formula & theory & ΔEf [eV atom⁻¹] & observed \\
\hline
strontianite (SrCO3) & r2SCAN & -2.5 & formation enthalpy = -1220.1 kJ/mol (298 K) \\